DFT results

Crystal  Space group  Case  Theory  Remark  Result
amorphous In-Ga oxide (In:Ga = 1:2)  -  O atom (bonded to 1 In and 2 Ga; 2.75 Å from the defect) at an O vacancy holding one H (charge +1; as H on metal; the missing O was bonded to 3 Ga; nearest metals Ga at 1.7 Å, Ga at 1.9 Å, Ga at 2.2 Å, In at 3.2 Å and Ga at 3.7 Å)  r2SCAN meta-GGA  such values missed their lab check; a learned potential made the glass; includes a lasting rearrangement of the glass  nuclear quadrupole coupling constant C_Q of ¹⁷O 5.12 MHz; asymmetry parameter of the nuclear quadrupole interaction 0.46
diamond cubic Si  Fd-3m  Sn on Si's site next to interstitial Ni, charge +1, spin 1/2, about Cs symmetry, nucleus: Si with 4 Si at 2.34 to 2.37 Å, 4.46 Å from the atom with the most spin, mean of 2 alike  HSE06 hybrid DFT  sensitive to the k-mesh; the isotropic part lacks core polarization  ²⁹Si Fermi contact term -7.87 MHz; silicon-29 dipolar hyperfine coupling constant (A∥ − A_iso)/2 -2.67 MHz
rutile tin(IV) oxide  -  In-F pair (In_Sn–F_O), charge +1, spin 1/2, about Cs symmetry, nucleus: F with 2 Sn at 2.16 to 2.17 Å and 1 In at 2.32 Å, part of the defect, 3.33 Å from the atom with the most spin  HSE06 hybrid DFT  -  spin density integrated over the atom's Voronoi cell -0.001 electrons
titanium carbosilicide  No. 194  Sb atom occupying a Si lattice site (Sb_Si)  r2SCAN meta-GGA  -  partial charge on antimony from Bader analysis -0.95 e; local magnetic moment on Sb 0 μ_B; defect relaxation volume 7.3 Å3; nearest Sb–Ti separation 2.75 Å; nearest Sb–Si separation 3.18 Å
amorphous Ga2O3  -  Ga atom (bonded to 4 O at 1.85 to 1.88 Å), defect-free, quenched sample 6  r²SCAN with semicore states  such values missed their lab check; a learned potential made the glass  nuclear quadrupole coupling constant C_Q of ⁷¹Ga 8.5 MHz
SiH3Cl adsorbed on the CH3-precovered Si-terminated NbSi2(10-12) surface (7.8 CH3/nm²)  -  cell cross-section 1.53 nm^2  rev-vdW-DF2  the surface itself rearranges; the layer rearranges into a higher form than its reference, and a lower one may exist; may include a further rebuilding of the surface  adsorbate net charge from Bader charge analysis -0.66 e; adsorption-induced work function change 0.29 eV; ω_max of the adsorbate (harmonic) 2153 1/cm
Hf0.5Zr0.5O2 + 12.5 at.% La (cation basis), orthorhombic Pbca, antipolar, with 3.12% of O sites empty to balance the dopant charge  -  coherent with the (111) plane of the polar phase at 0% biaxial strain, in its own most stable orientation, one SQS supercell (Hf14Zr14La4O62)  r²SCAN+rVV10  not checked against measurements  relative energy with respect to the ferroelectric Pca2_1 film -1.5 meV per formula unit
(100) surface of Si0.5Ge0.5 in the 2×1 reconstruction with one H at each end of every dimer  -  etch step (*Ge)2(*SiH)Ge• + SF6(g) → (*Ge)2(*SiH)GeF + SF5(g) (the dangling bond taking F from SF6), supercell cross-section 1.22 nm²  r²SCAN+rVV10  one random arrangement of the alloy  ZPE(TS) − ZPE(adsorbed reactant) -0.10 eV; zero-point correction to the barrier measured from the separated reactants -0.10 eV; ZPE correction to the reactant adsorption energy 0.01 eV; zero-point energy correction to the reaction energy from separated reactants to separated products -0.10 eV
decomposition TiCl* ⟶ Ti* + Cl* over Si/Ti-terminated Ti5Si3(0001)  -  -  harmonic transition-state theory on optB88-vdW//rev-vdW-DF2  the same calculation in rev-vdW-DF2 missed its lab check on barriers  base-10 logarithm of the forward reaction rate constant in s⁻¹ at 200 °C 7.8; base-10 logarithm of the forward reaction rate constant in s⁻¹ at 300 °C 8.6; base-10 logarithm of the forward reaction rate constant in s⁻¹ at 400 °C 9.2
sapphire (aluminum(III) oxide)  -  Si-C pair (Si_Al–C_O), charge +1, spin 1, about C1 symmetry, nucleus: Al with 5 O at 1.81 to 1.99 Å and 1 C at 2.18 Å, 2.18 Å from the atom with the most spin  HSE06 hybrid DFT  the isotropic part lacks core polarization  isotropic ²⁷Al HFCC 27.3 MHz; ²⁷Al dipolar hyperfine coupling b (A_∥ = a_iso + 2b) 6.31 MHz
the reaction SiHBr3* → SiBr3* + H* on Si/Ti-terminated C54-TiSi2(131) (axes a < b < c)  -  -  harmonic transition-state theory on r²SCAN+rVV10//rev-vdW-DF2  the same calculation in rev-vdW-DF2 missed its lab check on barriers; it probably has a faster way to split  base-10 logarithm of the forward reaction rate constant in s⁻¹ at 200 °C 12.3; base-10 logarithm of the forward reaction rate constant in s⁻¹ at 300 °C 12.4; base-10 logarithm of the forward reaction rate constant in s⁻¹ at 400 °C 12.5; common logarithm of the rate constant of the back reaction in s⁻¹ per site, at 300 °C and unit coverages 0.1; log10 of the reactive sticking probability at 300 °C 0.0
indium gallium zinc oxide  No. 10  vacancy-Hf pair (V_Ga–Hf_In), cation-ordered model, 6-fold O-coordinated In site, mean neighbour distance 2.19 Å, spin moment 1 μB at charge +1 and 2 μB at charge 0, higher-energy local minimum at charge +1  r2SCAN meta-GGA  may be a broken-symmetry spin state; one charge is never the lowest (negative U); one charge would lose its carrier to a band; from an extrapolated curve; such values missed their lab check  reorganization energy in charge state +1, from the optimized geometry of charge state 0 0.31 eV; Huang–Rhys factor S for relaxation in charge state +1 from the geometry of charge state 0 6.3
hafnium zirconate  No. 7  H-La pair (H_i–La_Zr), polar orthorhombic phase, Hf and Zr in alternate (001) planes, charge -2, atom: Hf with 7 O at 2.01 to 2.26 Å and 1 H at 2.04 Å, 2.0 Å from the defect  HSE06 ΔSCF on r²SCAN geometries  such values missed their lab check, which had only other elements; the frozen core may make Hf's shifts 10 to 20% too large  binding-energy shift of the Hf 4f photoemission peak from its position in the defect-free material -0.57 eV
conversion of the ring species cyclo[CH2CH2CH2CH2CH2CH2CH2CH]* to cyclo[CH2CH2CH2CH2CH2CH2CHCH]* with release of H* onto Rh(100)  -  -  harmonic transition-state theory on RPBE//rev-vdW-DF2  -  base-10 logarithm of the forward reaction rate constant in s⁻¹ at 200 °C 12.2; base-10 logarithm of the forward reaction rate constant in s⁻¹ at 300 °C 12.3; base-10 logarithm of the forward reaction rate constant in s⁻¹ at 400 °C 12.5; common logarithm of the rate constant of the back reaction in s⁻¹ per site, at 300 °C and unit coverages 6.7
aqueous conversion of [Bi(C3H4N2)2(H2O)6]³⁺ (dodecahedral, singlet, ligand bound by 2 ring N, protonated at ring N ×2) to [Bi(C3H4N2)2(H2O)4]³⁺ (pentagonal pyramidal, singlet, ligand bound by 2 ring N, protonated at ring N ×2)  -  balanced by liquid water; ligand, in any protonation state: imidazole  r²SCAN-D4/SMD//B3LYP-D4 with no outer waters  not checked against measurements  standard free energy change ΔG° at 25 °C 2.5 kJ mol⁻¹
shorted capacitor of wurtzite Al0.67Sc0.33N (0001) on Pt(111) and under Hf-ended HfN(111)  -  8 cation planes thick, ordered alloy with zigzag chains of the rarer cation, fcc Pt and rock-salt HfN strained to fit the film, abrupt single-domain model  r²SCAN+rVV10  not checked against measurements  interface-averaged electron Schottky barrier in the up-polarized state minus that in the down-polarized state -0.59 eV; energy asymmetry between the polar states, E(P_up) − E(P_down) 2.16 J/m^2; top-electrode voltage at which both polarization states are equally stable (to first order) -1.03 V